Simulation summary

The recoil ejection of F from the surface of bare p(2×2) buckled-dimer (100) surface of germanium modified by adding 7.8 fluorine atoms per square nanometer (one trajectory with 5.425 eV imparted along the outward normal to the topmost atom, F, held to the surface by 1 F-Ge bond, 1.28 nm² surface cell at 0 K) was studied in r²SCAN molecular dynamics, where its magnetic moment within the F's atomic spheres (at 7.7 fs) equals 0.00 μB, its magnetic moment within the F's atomic spheres (at 17.56 fs) equals 0.00 μB, its magnetic moment within the F's atomic spheres (at 31.03 fs) equals 0.49 μB, its magnetic moment within the F's atomic spheres (at 45.42 fs) equals 0.57 μB and its magnetic moment within the F's atomic spheres (at 64.99 fs) equals 0.60 μB.